Simulation summary

Formula & Symmetry & System & Method & Result & measured \\
\hline
Si5CGe4 & Imm2 & - & DFT-PBEsol & a-axis length 3.730 Å; unit cell dimension b 18.84 Å; lattice parameter c 5.270 Å; density 3.973 g/cm³; mean NN distance 2.200 Å; average Si nearest-neighbor distance 2.128 Å & - \\
Mo3SSe4Te & Cm & I substituting for Se (site 1 of 4), 1 in 12 & PBE+D3(BJ) & a-axis length 13.19 Å; unit cell dimension b 3.301 Å; lattice parameter c 9.991 Å; doped-site bond distance d$_{avg}$, averaged over the 3 nearest neighbours 2.713 Å; change in cell volume per atom 1.976 % & - \\
SiGe & R$\bar{3}$m, No. 166 & - & DFT-PBEsol & a-axis length 3.932 Å; lattice parameter c 38.47 Å & - \\
LiSbSn$_{2}$O$_{6}$ & R3, No. 146 & Nb on the Sn site ($\mathrm{Nb_{Sn}}$) (site 1 of 2), 1 out of 6 & DFT-PBE & a-axis length 5.636 Å; lattice parameter c 14.40 Å; doped-site bond distance d$_{avg}$, averaged over the 6 nearest neighbours 2.029 Å; change in cell volume per atom 1.853 % & - \\
ZrHfSe$_{4}$ & I$\bar{4}$m2, No. 119 & - & DFT-PBEsol & a-axis length 5.273 Å; lattice parameter c 10.89 Å & - \\
vanadium monoboride (VB) & - & film with its surfaces parallel to the (110) planes, roughly 8 angstroms thick & DFT-PBE & a-axis length 3.029 Å; unit cell dimension b 4.283 Å; mean NN distance 2.100 Å; thickness between the outermost atoms 6.220 Å & - \\
Bi$_{2}$Sb$_{4}$Se$_{6}$Te$_{3}$ & - & nanosheet & DFT-PBE & a-axis length 4.187 Å; unit cell dimension b 11.09 Å; thickness between the outermost atoms 7.279 Å & - \\
TiCrS2 & P-3m1 & - & DFT-PBE & a-axis length 3.390 Å; lattice parameter c 5.952 Å; density 4.596 g/cm³; mean NN distance 2.444 Å; min. internuclear distance 2.429 Å & - \\
Zn$_{2}$CdMgTe$_{4}$ & P$\bar{4}$m2, No. 115 & - & DFT-PBE & a-axis length 4.493 Å; lattice parameter c 12.82 Å & - \\
Ir$_{2}$Sr & Fd$\bar{3}$m, No. 227 & - & DFT-r2SCAN & a-axis length 7.711 Å & a = 7.7 Å (C15) \\
iridium dioxide (IrO$_{2}$) & P4$_{2}$/mnm, No. 136 & Br on the O site ($\mathrm{Br_{O}}$), 1 out of 16 & DFT-PBE & a-axis length 4.636 Å; lattice parameter c 3.224 Å; doped-site bond distance d$_{avg}$, averaged over the 3 nearest neighbours 2.306 Å; change in cell volume per atom 5.317 % & - \\
HfMg$_{4}$N$_{4}$ & P$\bar{4}$3m, No. 215 & O on the N site ($\mathrm{O_{N}}$), 1 out of 16 & DFT-PBEsol & a-axis length 4.894 Å; doped-site bond distance d$_{avg}$, averaged over the 5 nearest neighbours 2.157 Å; change in cell volume per atom 0.576 % & - \\
Zr$_{2}$Si$_{3}$Ge & C2, No. 5 & - & DFT-PBE & a-axis length 5.155 Å; unit cell dimension b 8.763 Å; lattice parameter c 5.213 Å; density 5.504 g/cm³; mean NN distance 2.686 Å; conventional unit cell angle β 119.6 deg & - \\
double perovskite barium magnesium tungstate & - & Nb on the W site ($\mathrm{Nb_{W}}$), 1 out of 4 & DFT-PBE & a-axis length 8.195 Å; doped-site bond distance d$_{avg}$, averaged over the 6 nearest neighbours 2.008 Å; change in cell volume per atom 0.750 % & - \\
AlGa$_{7}$P$_{8}$ & P$\bar{4}$m2, No. 115 & C on the P site ($\mathrm{C_{P}}$) (site 4 of 4), C doping level: 12.5% & DFT-PBEsol & a-axis length 3.781 Å; lattice parameter c 21.16 Å; doped-site bond distance d$_{avg}$, averaged over the 4 nearest neighbours 2.072 Å; change in cell volume per atom -6.197 % & - \\
AlGaInN$_{3}$ & Cm, No. 8 & Si on the In site ($\mathrm{Si_{In}}$) (site 1 of 2), 1 out of 6 & DFT-PBE & a-axis length 12.10 Å; unit cell dimension b 3.270 Å; lattice parameter c 7.811 Å; doped-site bond distance d$_{avg}$, averaged over the 4 nearest neighbours 1.804 Å; change in cell volume per atom -2.103 % & - \\